formula & case & theory & remark & result \\
\hline
AlN(0001), with NH2 on three in four of the top Al atoms and NH3 on the rest, carrying the product of N-H* + MoO2Br2 → N-MoO2Br* + HBr & H2 adsorbed, 1.00 nm² cell, gas at 10 Pa & transition-state theory on rev-vdW-DF2//r2SCAN+rVV10 & not checked against measurements; the polar slab has an unscreened field; the precursor's own reaction is doubtful & log10 θ$_{eq}$ of the intact molecule at 250 °C, neglecting reactions -7.5 \\
amorphous WO3 with 4.1 OH per nm² (a model of tungsten's native oxide), carrying the product of O-H* + Ru(C6H6)(chd) → O-Ru(C6H6)(chd·H)* & H2 adsorbed, 1.46 nm² surface unit cell, gas-phase pressure of 10 Pa & transition-state theory on ωB97M-V//r2SCAN+rVV10 & not checked against measurements; one patch of a glass that a learned potential made & log10 θ$_{eq}$ of the intact molecule at 250 °C, neglecting reactions -6.8 \\
clean (110) surface of molybdenum & MoF6 adsorbed on a full inhibitor layer of aniline (bound by aniline → C6H6N* + ½ H2; 2.6 per nm²), 1.54 nm² surface unit cell, gas-phase pressure of 10 Pa & transition-state theory on rev-vdW-DF2//r2SCAN+rVV10 & not checked against measurements; each molecule is taken to wait as the bound ion; the adsorbed precursor is ionized, so this holds only at about one per cell; with estimated vibrations & log10 θ$_{eq}$ of the intact molecule at 400 °C, neglecting reactions -0.1 \\
bare W(110) & dimethylbis(methylcyclopentadienyl)hafnium adsorbed on a full inhibitor layer of acetic acid (bound by AcOH → C2H3O2* + ½ H2; 7.4 per nm²), 1.48 nm² cell, gas at 10 Pa & transition-state theory on optB88-vdW//r2SCAN+rVV10 & not checked against measurements; its electronic state is in doubt; with estimated vibrations & log10 θ$_{eq}$ of the intact molecule at 250 °C, neglecting reactions -9.4 \\
clean TiN (100) facet & Mo(CO)6 adsorbed on a full inhibitor layer of pyridine (bound by pyridine → C5H4N* + ½ H2; 4.5 per nm²), less one molecule per cell,, 1.78 nm² surface unit cell, gas-phase pressure of 10 Pa & transition-state theory on r2SCAN+rVV10 & not checked against measurements; its electronic state is in doubt; with estimated vibrations & log10 θ$_{eq}$ of the intact molecule at 250 °C, neglecting reactions -8.4 \\
clean (0001) surface of cobalt & bis(tert-butylimido)bis(dimethylamido)molybdenum adsorbed, 1.47 nm² surface unit cell, gas-phase pressure of 10 Pa & transition-state theory on r2SCAN+rVV10 & - & log10 θ$_{eq}$ of the intact molecule at 250 °C, neglecting reactions 0.0 \\
clean (0001) surface of ruthenium & tricarbonyl(trimethylenemethane)ruthenium adsorbed on a full inhibitor layer of phenol (bound by phenol → C6H5O* + ½ H2; 2.5 per nm²), 1.57 nm² surface unit cell, gas-phase pressure of 10 Pa & transition-state theory on rev-vdW-DF2//r2SCAN+rVV10 & not checked against measurements; with estimated vibrations & log10 θ$_{eq}$ of the intact molecule at 250 °C, neglecting reactions -9.5 \\
OH-terminated amorphous SiO$_{2}$ (4.1 OH nm⁻²) & triisobutylaluminium adsorbed on a full inhibitor layer of (dimethylamino)trimethylsilane (bound by SiMe3(NMe2) + H* → SiC3H9* + C2H7N; 2.8 per nm²), less one molecule per cell,, 1.45 nm² surface unit cell, gas-phase pressure of 10 Pa & transition-state theory on r2SCAN+rVV10 & not checked against measurements; one patch of a glass that a learned potential made; the slab has a lower form; with estimated vibrations & log10 θ$_{eq}$ of the intact molecule at 250 °C, neglecting reactions -6.8 \\